Simulation summary

When the reaction Hf(NMe2)* + F* + HNMe2(g) → Hf(NMe2)2* + HF(g) at a top Hf atom (originally bonded to 6 F) on glassy HfF4 (A = 1.39 nm² per surface cell) is calculated with HSE06-D3(BJ)//r2SCAN+rVV10 (remark: not checked against measurements; one site of one small amorphous model), the reaction energy of the ligand's uptake is 1.10 eV. We ran transition-state theory on r2SCAN+rVV10 on the reaction [C2H5O]* + Hf(NMe2)4 → NMe2* + [C2H5O]Hf(NMe2)3 (Hf(NMe2)4 = tetrakis(dimethylamido)hafnium) at a full inhibitor layer of ethanol (bound by EtOH → C2H5O* + ½ H2; 5.4 per nm²), less one molecule per cell, on bare Co(0001) (1.47 nm² cell, gas at 10 Pa) (remark: not checked against measurements; an unconfirmed saddle; the reference layer relaxed to a lower form; with estimated vibrations) and found that its log10 of the prefactor of the reaction from the adsorbed state in s⁻¹ (250 °C) is 9.9 and its log10 of the rate constant of the reaction from the adsorbed state in s⁻¹ (250 °C) is -3.3. When the 12 In atoms in amorphous In-Zn oxide (In:Zn = 1:5) (defect-free, quenched sample 1) is calculated with HSE06 on r2SCAN geometries (remark: such values missed their lab check, which had only other elements; a learned potential made the glass), the mean size of the quadrupole coupling C_Q of ¹¹⁵In (over all) is 204 MHz, the mean size of the quadrupole coupling C_Q of ¹¹⁵In (over the 8 bonded to 5 O) is 219 MHz and the mean size of the quadrupole coupling C_Q of ¹¹⁵In (over the 4 bonded to 6 O) is 173 MHz. We ran r2SCAN+rVV10 on a shorted capacitor of polar (Pca21) Hf0.5Zr0.5O2 (001) between W(110) electrodes (8 cation planes thick, ordered alloy, bcc W strained to fit the film, abrupt single-domain model, polarization counted from cubic fluorite, with Y in place of all the outermost cations and 1/2 O removed for each outermost cation at its top interface, polarized away from the top interface) (remark: not checked against measurements) and found that its out-of-plane zero-field polarization of the structure in the film's middle (counted from cubic fluorite) is 50.0 μC/cm², its electric displacement field in the film's middle is 48.3 μC/cm², its out-of-plane strain in the film's middle (relative to the bulk at the same in-plane lattice) is 0.1 % and its mean out-of-plane polar cation-anion offset in the bulk is 0.29 Å. When interstitial molecular H2 in amorphous indium gallium oxide (In:Ga = 1:5) (mean across sites adjacent to voids) is calculated with HSE06 (relaxed in HSE06) + transition-state theory with r2SCAN prefactors (remark: a learned potential made the glass; not checked against measurements), the log10 of the lowest-barrier hop's rate per second (charge 0, H2 moves to another place, at 100 °C) is -1.3, the log10 of the lowest-barrier hop's rate per second (charge 0, H2 moves to another place, at 250 °C) is 2.6 and the log10 of the lowest-barrier hop's rate per second (charge 0, H2 moves to another place, at 400 °C) is 4.7. When a Ga atom (neighbours O at 1.79, 1.86 and 1.86 Å; nearest metal Zn at 2.55 Å; 1.63 Å from the defect) with the most spin in its sphere at an O vacancy (charge +1; the missing O was bonded to 1 Ga and 2 Zn; nearest metals Ga at 1.6 Å, Zn at 1.7 Å, Zn at 2.6 Å, Ga at 3.0 Å and Zn at 3.7 Å) in non-crystalline In–Ga–Zn oxide with [In]:[Ga]:[Zn] = 1:3:6 is calculated with LAK on r2SCAN geometries (remark: not checked against measurements; a learned potential made the glass; the isotropic part lacks core polarization; this form is never the stable one in HSE06), the isotropic ⁶⁹Ga hyperfine coupling is 946 MHz, the principal ⁶⁹Ga hyperfine value (smallest in size) is 873 MHz, the principal ⁶⁹Ga hyperfine value (middle in size) is 876 MHz and the principal ⁶⁹Ga hyperfine value (largest in size) is 1090 MHz. We ran scalar-relativistic Hartree-Fock on a free pair of neutral cobalt and krypton atoms (lowest-lying state found, measured from the free-atom dissociation limit) (remark: not checked against measurements) and found that its interaction energy (2 Å apart) is 3.975 eV, its interaction energy (2.2 Å apart) is 2.420 eV, its interaction energy (2.4 Å apart) is 1.553 eV, its interaction energy (2.6 Å apart) is 1.029 eV and its interaction energy (2.8 Å apart) is 0.689 eV. When gaseous NiF(OH) (name: fluoro(hydroxo)nickel) is calculated with ωB97X-D3(BJ), the zero-point energy is 0.381 eV. We ran r2SCAN on r2SCAN+rVV10 geometries on the reaction Al-O + NH3 → Al-NH2 + H-O of one molecule with one Al-O bond in HfAl2O5 glass (for one representative 1.82 Å Al–O bond, attacked Al coordinated by 5 O, leaving O by 3 Al, at 98° and 132° to the breaking bond) (remark: not checked against measurements; a learned potential made the glass; other bonds change too; the search is unsure in glasses with a metal) and found that its energy of the molecule beside the bond before it reacts (relative to the free gas and the empty glass) is 1.64 eV. We ran r2SCAN + T-matrix and Boltzmann transport on Mo_Sn in rutile tin dioxide [P42/mnm, no. 136] (+2 charge state, 1 × 10²⁰ defects per cm³, excluding scattering by free carriers, isotropic average) (remark: this method missed its lab check on dopants that give free carriers; the defect's scattering is probably a little low; the change in the bonds probably reaches beyond the atoms calculated) and found that its lattice thermal conductivity at 300 K (with only the defect's force-constant change) is 33.7 W/(m K). When LuCoC2 [Amm2, no. 38] (r²SCAN geometry, a < b < c setting) is calculated with LAK, the ballistic conductance per area (across the (001) plane) is 0.255 ×10¹⁵ S/m², the ballistic conductance per area (across the (100) plane) is 0.468 ×10¹⁵ S/m², the ballistic conductance per area (across the (010) plane) is 0.239 ×10¹⁵ S/m², the ballistic conductance per area (across the (110) plane) is 0.410 ×10¹⁵ S/m², the ballistic conductance per area (across the (101) plane) is 0.430 ×10¹⁵ S/m² and the ballistic conductance per area (across the (011) plane) is 0.277 ×10¹⁵ S/m². When an O vacancy near the interface of SiO2 on 4H-SiC(1-100) (0.3 Å into the amorphous SiO2 from interface 2, at a site bonded to 2 Si) is calculated with DFT-HSE06 (remark: one site in one model; this method missed its lab check), the effective correlation energy U (charge +1) is -0.21 eV. When a Ga atom (bonded to 4 O at 1.80 to 1.87 Å) in non-crystalline In–Ga–Zn oxide with [In]:[Ga]:[Zn] = 1:2:1 (defect-free quenched configuration #1) is calculated with DFT-r2SCAN (remark: such values missed their lab check; a learned potential made the glass), the quadrupole coupling C_Q of ⁷¹Ga is 29.6 MHz and the field-gradient asymmetry η is 0.45. We ran a mean-field microkinetic model on optB88-vdW//rev-vdW-DF2 (worse than guessing on published processes) on thermal ALD of IrAl on Al/Ir-terminated IrAl(110) using Ir(CH2CHCH2)3, AlI3 and H2 in sequence (doses: 10 Pa for 2 s then 100 Pa for 10 s then 100 Pa for 10 s, with 5 s purges) (remark: this model missed its lab check; the model has no sink for the precursor's carbon, so any that stays limits growth) and found that its lowest temperature of the ALD window (scanned from 50 to 400 °C) is 125 °C. We ran BEEF-vdW on rescaled rev-vdW-DF2 geometries on one Ru-for-Si substitution 5.6 Å deep in ZrSi2(021) with Si termination (axes c < a < b, Ru relaxes off the site) (remark: the same calculation in rev-vdW-DF2 missed its lab check on pure metals) and found that its substitution energy (Ru taken from solid Ru, Si returned to solid Si) is 1.65 eV. When the band of the scissor of BH2 bonded to two Si (one mode per cell) at the reacting site after the step B2H6(g) → BH3* + BH3(g) (at the two atoms of one dimer (bare Si and bare Si)) on Si (001) (2×1 phase, H-capped elsewhere) (A_cell = 2.4 nm²) is calculated with r2SCAN+rVV10 (remark: not checked against measurements; this method's intensities are noisy on Si and Ge, and weak ones by twofold or more; the product may have lower forms), the infrared intensity (per cell, field normal to the surface) is 10 km/mol. When the decomposition of surface-bound (CH3)2NNH2 to surface-bound CH3N(CH2)NH2 and H on Mo(110) with 1.8 coadsorbed CH2CHCHCH2 per nm² (lateral cell area: 1.12 nm²) is calculated with harmonic transition-state theory on RPBE//rev-vdW-DF2 (remark: may be too fast, as any rise to the separated fragments isn't counted), the log10 of the forward rate constant in s⁻¹ (200 °C) is 9.0, the log10 of the forward rate constant in s⁻¹ (300 °C) is 9.6 and the log10 of the forward rate constant in s⁻¹ (400 °C) is 10.1. When the aqueous cleavage of the Si-N bond of Si(NH2)2(OH)-NHSiH3 (a cluster model of silicon nitride) by NH2OH (by its O) (3 additional explicit water molecules, 1 M etchant, associative mechanism) is calculated with r2SCAN-D4/SMD//B3LYP-D4 (remark: this method missed its lab check; the change with temperature is unreliable; probably overstates the barrier, as another protonated group would leave first; ωB97M-V's Si-N barriers are far below those from measured etch rates), the log10 of the Eyring rate per bond in s⁻¹ (80 °C, 1 mol/L of etchant) is 4.0. When an unsupported (-111) nanosheet comprising 6 cationic layers of m-HfO2 (P21/c) (unpassivated, 44 Å² surface cell containing 1 Ba_Hf and 1 oxygen vacancy, dopants mid-slab) is calculated with r2SCAN on r2SCAN+rVV10 geometries (remark: not checked against measurements), the solution energy (taking up rock-salt BaO and giving off monoclinic HfO2) is 2.186 eV per Ba and the magnitude of the change on doping in the vacuum-level step is 0.36 eV. When dissociation of adsorbed CHNH2 into CHNH* and H* on Si-terminated Mo3Si(110) is calculated with r2SCAN+rVV10//rev-vdW-DF2 (remark: not checked against measurements), the reaction energy (each species adsorbed separately) is 0.37 eV. When (1-ethyl-1,4-cyclohexadiene)(ethylbenzene)ruthenium adsorbed on a full inhibitor layer of pyridine (bound by pyridine → pyridine*; 2.5 per nm²) on clean Ru(0001) (slab cell with a surface area of 1.57 nm²) is calculated with transition-state theory on optB88-vdW//r2SCAN+rVV10 (remark: not checked against measurements; with estimated vibrations), the Arrhenius activation energy of molecular desorption (250 °C) is 1.10 eV, the log10 of the rate constant of molecular desorption in s⁻¹ (150 °C) is 6.0, the log10 of the rate constant of molecular desorption in s⁻¹ (250 °C) is 8.5 and the log10 of the rate constant of molecular desorption in s⁻¹ (350 °C) is 10.2. We ran ωB97M-V/SMD//B3LYP-D4 on the aqueous cleavage of the Si-H bond of Si(SiH3)3-H (a cluster model of silicon) by two HF (3 additional explicit water molecules, 1 M preassociated etchant, direct pathway without adduct formation) (remark: this method missed its lab check; the change with temperature is unreliable) and found that its Gibbs energy barrier at 80 °C (largest rise from the reactants or any minimum reached first) is 111.3 kJ/mol and its log10 of the Eyring rate per bond in s⁻¹ (80 °C, 1 mol/L of preassociated etchant) is -3.6. When the gas-phase protolysis ZnCl2 + HCOOH → Zn(HCOO)Cl + HCl is calculated with ωB97X-D3(BJ), the Zn-Cl distance (reacting bond in the first reactant) is 2.08 Å, the Zn-Cl Mayer bond order (reacting bond in the first reactant) is 1.10, the Hirshfeld charge on the Zn in the first reactant is 0.56 e, the H-O distance (reacting bond in the second reactant) is 0.97 Å and the H-O Mayer bond order (reacting bond in the second reactant) is 0.95. When Sb_As in zinc-blende indium arsenide [F-43m, no. 216] (zero net charge) is calculated with PBEsol (partly with r2SCAN force constants) + T-matrix and Boltzmann transport (remark: the same calculation in r2SCAN missed its lab check; the host's gap nearly or wholly closes in this functional), the threshold defect concentration (lowering the lattice thermal conductivity at 300 K by 10%) is 3.9e+19 cm⁻³ and the threshold defect concentration (lowering the lattice thermal conductivity at 300 K by 50%) is 9.9e+20 cm⁻³. When the transition state of the gas-phase silylation MoHCp(CO)3 + SiH4 → Mo(SiH3)Cp(CO)3 + H2 (on the singlet potential energy surface) is calculated with ωB97X-D3(BJ), the H-H distance (forming bond) is 1.22 Å and the H-H Mayer bond order (forming bond) is 0.24. When gaseous AlF(OH) (name: fluoro(hydroxo)aluminium) is calculated with ωB97M-V//ωB97X-D3(BJ), the change in the cation's energy on relaxing from the neutral's geometry is -0.90 eV and the change in the anion's energy on relaxing from the neutral's geometry is -0.25 eV. When one Cr atom on freestanding single-layer h-BN with an isolated N monovacancy (saddle-point geometry for through-sheet diffusion) is calculated with r2SCAN+rVV10, the height above the sheet's mid-plane is -0.53 Å, the Bader charge of Cr is 0.99 e, the Hirshfeld moment of Cr is 2.43 μB, the net spin moment is 3 μB, the shortest Cr-N distance is 1.88 Å and the shortest Cr-B distance is 1.95 Å. When Si–N bond cleavage in Si(NH2)2F-NHSiH3 (a silicon nitride cluster model) by HF2⁻ with NH4⁺ in aqueous solution (microsolvated by 3 additional H2O, c(preassociated etchant) = 1 mol/L, associative path) is calculated with PBE0-D3(BJ)/SMD//B3LYP-D4 (remark: this method missed its lab check), the Gibbs energy of the product complex relative to the separated reactants (25 °C) is -92.6 kJ/mol. We ran rev-vdW-DF2 on cyclo[CCH2CH2CHCHCHCH2CH] on the Al termination of θ-CuAl2(001) and found that its shortest bond from adsorbate C to surface Al is 2.01 Å and its longest C-C bond length within the adsorbate is 1.55 Å. When gaseous Rh(C5Me5)(cod) (from the crystal with space group P21/c, 4 formula units per primitive cell, hypothetical packing copied from the Co analogue) is calculated with rev-vdW-DF2, the dipole moment is 1.54 D, the lowest harmonic wavenumber is 11 cm-1 and the mean Rh-C bond length is 2.192 Å. When the 24 Zn atoms in non-crystalline In–Ga–Zn oxide with [In]:[Ga]:[Zn] = 1:3:2 (defect-free quenched configuration #1) is calculated with LAK on r2SCAN geometries (remark: such values missed their lab check; a learned potential made the glass), the mean size of the quadrupole coupling C_Q of ⁶⁷Zn (over all) is 21.7 MHz, the mean size of the quadrupole coupling C_Q of ⁶⁷Zn (over the 19 bonded to 4 O) is 22.5 MHz and the mean size of the quadrupole coupling C_Q of ⁶⁷Zn (over the 5 bonded to 5 O) is 18.8 MHz. When a free pair of neutral vanadium and barium atoms (lowest-lying state found, measured from the free-atom dissociation limit) is calculated with scalar-relativistic PBE0 (remark: not checked against measurements), the interaction energy (1.3 Å apart) is 47.83 eV, the interaction energy (1.4 Å apart) is 31.53 eV, the interaction energy (1.5 Å apart) is 20.72 eV, the interaction energy (1.6 Å apart) is 13.50 eV, the interaction energy (1.8 Å apart) is 5.423 eV and the interaction energy (2 Å apart) is 1.769 eV.